Al4 Au1 Ni1 Sr2 (Amm2), -3% biaxial strain in the (001) plane
functional: PBEsol+DMFT
largest screened d-shell local moment in the paramagnetic phase: 0.029 μB
largest instantaneous d-electron local moment: 0.935 μB
quasiparticle mass renormalisation: 1.026

Ag1 Ga1 Ni4 (Cmmm)
functional: PBEsol
formation energy per atom: -0.04 eV per atom

As2 Ge1 O8 Pb1 (C2/m)
functional: r²SCAN
electron band mass: 0.51 m₀

Au9 Hf2 Mn1 (P4/mmm)
functional: PBEsol
bulk modulus B0: 159 GPa

Cl (Cmce), at 6 GPa
functional: GW (G0W0@HSE06)
theoretical E_gap: 5.57 eV

Ni5 Ti3 (Cmmm)
functional: MACE-MPA-0 (machine-learned potential)
remark: doubtful: it relaxed to a cell whose proportions differ from the given one's by over 8%; without LO-TO splitting
highest-frequency Γ mode without LO–TO splitting: 270 cm^-1

As1 Bi1 P4 Y6 (C2/m)
functional: r²SCAN
theoretical E_gap: 0.00 eV

Ag7 Cd1 (Fmmm)
functional: r²SCAN
ΘD (elastic): 213.4 K